Within DFT-r2SCAN, AuGeP2 (space group I-42d) is found to have a number of electrons in occupied 5d states per Au atom of 9.5, an occupied Au 5d band center relative to the Fermi level of -4.99 eV, a number of electrons in occupied 4s states per Ge atom of 1.3, an occupied Ge 4s band center relative to the Fermi level of -9.82 eV, a number of electrons in occupied 4p states per Ge atom of 2.4 and a number of electrons in occupied 3p states per P atom of 3.7.

Within DFT-r2SCAN, NdMoBO6 (space group P2_1/c) is found to have a number of electrons in occupied 5d states per Nd atom of 1.1, a centre of gravity of the occupied Nd 5d states with respect to the top of the valence band of -2.76 eV, a number of electrons in occupied 4d states per Mo atom of 3.4, a centre of gravity of the occupied Mo 4d states with respect to the top of the valence band of -3.66 eV, a number of electrons in occupied 2p states per B atom of 1.1 and a centre of gravity of the occupied B 2p states with respect to the top of the valence band of -5.19 eV.